Simulation summary

one In adatom on O/TiN(111) (θ_O = 1 ML, O on the sites of the next N layer) / rev-vdW-DF2 (remark: the same calculation in r2SCAN+rVV10 missed its lab check on metal adatoms; an idealized termination) / adsorption energy from the free atom (negative if bound) -2.779 eV